Calculated properties

- Rb3Sc3Po2Se4 (C2/m, #12): DFT (r2SCAN) E_form -1.6 eV per atom
- Ru3GaGe2 (Cmmm): DFT (r2SCAN) E_form -0.3 eV per atom
- Li2Sc3Zr5N9 (lithium scandium zirconium nitride) (Pm, #6): DFT (r2SCAN) E_form -1.8 eV per atom
- LuAgI4 (P2/c): hybrid DFT (HSE06) E_form -1.1 eV per atom
- Ti30WMo6N39 (titanium tungsten molybdenum nitride) (P-31m, #162): DFT (r2SCAN) E_form -1.6 eV per atom
- ZnNiGeO4 (P4122, #91): r2SCAN+U E_form -1.7 eV per atom
- InSnNb2S4 (P3m1): DFT (r2SCAN) E_form -0.9 eV per atom
- Ge2Si17 (R3, #146): hybrid DFT (HSE06) E_form 0.0 eV per atom
- Li8GeO6 (P63cm, #185): DFT (r2SCAN) E_form -2.1 eV per atom
- Nb4CuC2 (niobium copper carbide) (P63/mmc, #194): DFT (r2SCAN) E_form -0.4 eV per atom
- Cs3LiGe4O10 (P-421m, #113): hybrid DFT (HSE06) E_form -1.8 eV per atom
- Al2TiS4 (aluminum titanium sulfide) (P-3m1, #164): r2SCAN+rVV10 E_form -1.3 eV per atom
- Bi9AuNb4W4O36 (Pm, #6): DFT (r2SCAN) E_form -2.0 eV per atom
- Zr2C (zirconium carbide) (P-3m1, #164): r2SCAN+rVV10 E_form -0.7 eV per atom
- V3W2Re2Os2Al (I4/mmm, #139): DFT (r2SCAN) E_form -0.3 eV per atom
- Re2OsGeAs6 (I4/mmm, #139): r2SCAN+rVV10 E_form -0.1 eV per atom
- GdAl31O48 (gadolinium aluminum oxide) (P1, #1): DFT (r2SCAN) E_form -3.2 eV per atom
- TaPt7 intermetallic (P-6m2, #187): DFT (r2SCAN) E_form -0.3 eV per atom
- MAB phase Mn2AlB2: DFT (r2SCAN) E_form -0.4 eV per atom
- SrLu2Se4 (Pnma): r2SCAN+rVV10 E_form -2.2 eV per atom
- La11AgTa4O28 (lanthanum silver tantalum oxide) (P2/m, #10): r2SCANh E_form -3.4 eV per atom
- CuSb (P63/mmc): DFT (r2SCAN) E_form 0.0 eV per atom
- Mo26Au intermetallic (Im-3m, #229): DFT (r2SCAN) E_form 0.1 eV per atom
- AgCdAuSnS4 (I-4): r2SCAN+rVV10 E_form -0.3 eV per atom
- HfTi3Ge4Sb4 (Pmma, #51): DFT (r2SCAN) E_form -0.5 eV per atom
- CeUSb2 (P4/mmm): DFT (r2SCAN) E_form -1.0 eV per atom
- Hf12O23 (P1): DFT (r2SCAN) E_form -3.7 eV per atom
- TaW3B4 (tantalum tungsten boride) (Cm, #8): DFT (r2SCAN) E_form -0.5 eV per atom
- LaSiN2 (Cmce, #64): DFT (r2SCAN) E_form -1.2 eV per atom
- HgBeF4 (mercury beryllium fluoride) (Cmcm, #63): DFT (r2SCAN) E_form -2.5 eV per atom
- ordered Sn0.75Ge0.25O2 (C2/c, #15): DFT (r2SCAN) E_form -1.8 eV per atom
- YScBr3 (yttrium scandium bromide) (C2/m, #12): HSE06+D3 E_form -1.7 eV per atom